formula	space group	functional	remark	E$_{form}$ [eV per atom]	experiment
K$_2$LaYTe$_4$	C2/m, No. 12	DFT (PBE)	-	-1.47	-
In$_2$PCl	P-6m2, No. 187	rev-vdW-DF2	-	-0.26	-
Sr$_2$ZrSnO$_6$	I4/m, No. 87	DFT (r2SCAN)	doubtful: it includes the strain energy of another functional's geometry	-3.05	-
rock-salt TiC	Fm-3m	DFT (PBEsol)	-	-0.91	formation enthalpy -44.1 kcal/mol (298 K, composition TiC0.996, corrected with newer TiO2 formation heat, combustion calorimetry)
Re2S3Te	Imm2	DFT (LDA)	doubtful: it includes the strain energy of another functional's geometry	-0.44	-
ordered Mg$_{0.5}$Cd$_{0.5}$GeO$_2$	Pm, No. 6	DFT (PBE)	-	-1.39	-
GaAl$_2$AsSb$_2$	P3m1, No. 156	DFT (PBE)	-	-0.24	-
CdPbO$_2$	P2$_1$/m, No. 11	DFT (PBEsol)	-	-0.94	-
K2OsCl3Br3	Fmm2	DFT (PBE)	doubtful: it includes the strain energy of another functional's geometry	-1.08	-
ordered In$_{0.4}$Ga$_{0.6}$P$_{0.2}$As$_{0.8}$	R3m, No. 160	DFT (PBEsol)	-	-0.25	-
CuCaP	P-62m, No. 189	DFT (LDA)	doubtful: it includes the strain energy of another functional's geometry	-0.81	-
copper aluminium ditelluride	R-3m, No. 166	DFT (LDA)	doubtful: it includes the strain energy of another functional's geometry	-0.10	-
LiErTa	P6$_3$/mmc, No. 194	DFT (PBE)	-	0.46	-
TiBiFe2O6	R3	DFT (PBE)	doubtful: it includes the strain energy of another functional's geometry	-1.67	-
Sc3YBN5	R3m	RPBE	doubtful: it includes the strain energy of another functional's geometry	-0.90	-
Sc$_2$Tl	P6$_3$/mmc, No. 194	PET-MAD-S 1.6 (machine-learned potential)	-	-0.35	-
HfMoO$_5$	I4mm, No. 107	DFT (LDA)	doubtful: it includes the strain energy of another functional's geometry	-2.72	-
LaIr3Si2	P6/mmm	DFT (PBEsol)	-	-0.95	-
ordered Hf$_{0.5}$Zr$_{0.5}$SnO$_4$	P2, No. 3	DFT (LDA)	doubtful: it includes the strain energy of another functional's geometry	-2.91	-
cubic perovskite rubidium germanium triiodide	-	PET-OMat-S (machine-learned potential)	-	-0.89	-
CoPt$_4$Ni$_3$Si$_8$	Pm, No. 6	DFT (PBE)	-	-0.59	-
ordered In$_{0.2}$Ga$_{0.8}$As$_{0.6}$Sb$_{0.4}$	Cm, No. 8	DFT (PBE)	-	-0.25	-
WMo$_2$SnSe$_8$	P-6m2, No. 187	PBE+D3(BJ)	-	-0.44	-
ThCo$_2$Ge$_2$	P4/nmm, No. 129	SevenNet-0 (machine-learned potential)	-	-0.65	-
TiZrCN	R3m, No. 160	SevenNet-0 (machine-learned potential)	-	-1.31	-
ordered Sn$_{0.1}$Si$_{0.4}$Ge$_{0.5}$	I-4, No. 82	optB86b-vdW	doubtful: it includes the strain energy of another functional's geometry	0.05	-
Y$_3$Sc$_2$Al$_3$N$_8$	Cm, No. 8	DFT (PBEsol)	-	-1.57	-
HfTi$_3$NbN$_5$	R3m, No. 160	SevenNet-0 (machine-learned potential)	-	-1.62	-
Li$_2$MgNb$_2$O$_7$	I4/mmm, No. 139	DFT (LDA)	-	-2.81	-
BaNiOSe	Cmcm, No. 63	DFT (PBE)	-	-1.36	-
Ru$_3$Pd$_2$Ge$_2$Si$_3$	Cmmm, No. 65	WC	doubtful: it includes the strain energy of another functional's geometry	-0.36	-
rocksalt carborundum	-	DFT (PBEsol)	doubtful: it includes the strain energy of another functional's geometry	0.38	SiC (phase not stated): formation enthalpy -65.3 kJ/mol (298 K, marked uncertain)